DFT results

Task: estimate the DFT-r2SCAN result for Sr₃Al₃NbSi₂O₁₄ [P321] (at 600 K).
Answer: κL along a in a single 100 nm grain 1.6 W m-1 K-1, κL ∥ b (within one 100 nm grain) 1.6 W m-1 K-1 and c-axis κph within one 100 nm crystallite 1.9 W m-1 K-1

Task: estimate the r²SCAN+U result for Cr₂(PO₄)(P₂O₇) [C2/c] (at 300 K).
Answer: κL along a in a single 100 nm grain 3.0 W m-1 K-1, κL ∥ b (within one 100 nm grain) 3.3 W m-1 K-1 and c-axis κph within one 100 nm crystallite 4.2 W m-1 K-1